Simulation summary

LDA (VWN) gives FePdNi₂ (space group #123) a net magnetic moment μ of 1.1 Bohr magnetons per atom.
MS2 predicts that a free-standing 2D crystal of CrSSe has a net magnetic moment μ of 0.8 Bohr magnetons per atom.